KTP-type rubidium titanyl phosphate by optB86b-vdW => orientation-averaged shear modulus G 52.1 GPa, aggregate Young's modulus 130 GPa, orientation-averaged Poisson's ratio 0.247, single-crystal elastic constant C11 159 GPa, single-crystal elastic constant C12 42.0 GPa, single-crystal elastic constant C13 47.1 GPa